[WC] As2 Au3 H3 La3 Sb1 (space group R3) (remark: doubtful: it includes the strain energy of another functional's geometry): LaAuAsH–LaAuSbH mixing energy (P3m1 endmembers as reference) = 3.843 meV atom⁻¹